Computed values

Compound; Symmetry; Method; HSE06 min(CBO, VBO) vs. InP [eV]; E_CBM − E_CBM(InP) at the HSE06 level [eV]; HSE06 VBO for holes coming from InP [eV]
LaBi₃O₄I₄(010); Amm2; band alignment (HSE06, as a correction to r2SCAN+rVV10); 0.53; 0.53; 0.54